Simulation summary

Q: What does DFT (PBEsol) give for Mn3Si (R-3m)?
A: The net magnetic moment μ is 1.19 μ_B/atom.

Q: What does N12 give for Co6Fe3Y2Lu (R-3m, no. 166) (remark: doubtful: it includes the strain energy of another functional's geometry)?
A: The excess enthalpy over a mechanical mixture of R-3m LuY2Fe9 and R-3m LuY2Co9 is -47.96 meV atom⁻¹.

Q: What does HSE06 hybrid DFT give for the (0001) face of InZr3 (P63/mmc, no. 194) (10.3 Å film)?
A: The density of states N(E) averaged over approximately E_F ± 0.2 eV is 1.159 states/eV per atom.

Q: What does PET-OMAD-S (machine-learned potential) give for substitutional Al on the Ge site (next to 2 Ge and 2 Sn) in Sn5Ge5Si2 (Pm, no. 6) (1 in 10)?
A: The substitution energy is 0.11 eV.